Simulation summary

formula & space group & theory & result \\
\hline
Au$_{3}$Cu$_{7}$ & C2/m, #12 & r2SCAN & a 13.59 Å; lattice constant b 3.776 Å; c-axis lattice parameter 5.323 Å; density 12.88 g/cm³; nearest-neighbor distance averaged over all atoms 2.606 Å; angle between the a and c axes of the conventional cell 102.1 deg \\
Pb$_{4}$ZnSeTe$_{4}$ & Cm, #8 & PET-MAD-S 1.6 (machine-learned potential) & formation energy from the elements -0.50 eV atom⁻¹ \\